DFT results

Within HSE, copper mercury aluminum telluride (CuHg2AlTe4) in No. 121 is found to have an E_f of -0.39 eV atom⁻¹.